Calculated properties

HSE03 predicts that F6 K1 Mg2 Rb1 (Fm-3m) (remark: doubtful: it includes the strain energy of another functional's geometry) has an energy of mixing from KMgF3 and RbMgF3 in the Pm-3m structure of 2.295 meV/atom.